Calculated properties

When the (11-20) surface of Si2CGe (space group P3m1) (6.9 Å film) is calculated with r2SCAN, the electron affinity is 4.35 eV. When the (11-20) face of indium scandium zinc oxide (InScZnO4) (space group R3m, #160) (8.5 Å film) is calculated with r2SCAN, the theoretical smallest direct gap is 2.395 eV.